Within r²SCAN, MgO$_{2}$ [Pa$\bar{3}$] (-1.5% uniaxial strain along [001]) is found to have an atomic volume of 9.3 Å³ per atom. Within rev-vdW-DF2, WRh7 [Fm-3m] is found to have an atomic volume of 13.9 Å³ per atom. Zr$_{2}$SiGeO$_{8}$ [I$\bar{4}$m2] (+2% biaxial strain in the (110) plane) was studied in DFT-LDA, where its atomic volume equals 11.2 Å³ per atom. Rb$_{4}$HClBr$_{2}$ [P2/m] (-3% uniaxial strain along [001]) was studied in SOGGA, where its atomic volume equals 35.3 Å³ per atom.